Compound  Symmetry  Case  Functional  Remark  Result
tetragonal indium gallium sulfide InGaS2  I4/mcm  -  PBEsol  -  bulk modulus 39 GPa
tetragonal strontium copper nitride SrCuN  P42/mmc  -  HSE06  -  calculated smallest direct gap 0.683 eV
tetragonal silver scandium selenide AgScSe2  I-42d  -  HSE06  -  energy of formation -1.17 eV/atom
rhombohedral lithium calcium silver fluoride LiCa2AgF6  R3  -  r2SCAN  -  calculated smallest direct gap 3.807 eV
orthorhombic Cd2Be2SSe3  Amm2  -  PET-MAD-S 1.6 (machine-learned potential)  -  lowest optical phonon at the zone centre (negative if imaginary) 46.04 cm⁻¹
orthorhombic In4N2AsSb  Pmm2  -  PET-OMAD-S (machine-learned potential)  without LO-TO splitting  top optical phonon 422 cm-1
rhombohedral SrCdAsI  R-3m  ε_biax = -2% in the (0001) plane  HSE06+D3(BJ)  -  volume 29.9 Å³/atom
tetragonal magnesium cadmium zinc oxide Mg5CdZn2O8  P4/mmm  -  MACE-MPA-0 (machine-learned potential)  -  volume 10.5 Å³/atom
TiNiCuAl  F-43m  -  r2SCAN  -  energy of formation -0.51 eV/atom
monoclinic K3BrCl2F6  C2/m  -  PBEsol  -  density 2.272 g/cm³; mean distance to the nearest neighbour 2.095 Å; lattice constant a 7.477 Å; lattice constant b 12.93 Å; lattice constant c 6.253 Å; β of the conventional cell 112.5 °
rhombohedral silver hafnium chloride Ag2HfCl6  R-3  -  PBEsol  doubtful  hole mass (harmonic mean over directions) 2.003 m_e
tetragonal Ba2Fe2OS2F2  I4/mmm  -  HSE06  doubtful  calculated band gap 1.98 eV